Simulation summary

When adsorbed H₂ + adsorbed O → adsorbed OH + adsorbed H over Ru(101̄5) is calculated with harmonic transition-state theory on RPBE//rev-vdW-DF2, the base-10 logarithm of the per-site forward rate constant in s⁻¹ at 200 °C and unit coverages is 1.6, the base-10 logarithm of the per-site forward rate constant in s⁻¹ at 300 °C and unit coverages is 3.4, the base-10 logarithm of the per-site forward rate constant in s⁻¹ at 400 °C and unit coverages is 4.7 and the log10 of the reverse reaction rate per site in s⁻¹ at unit coverages and 300 °C is 2.0.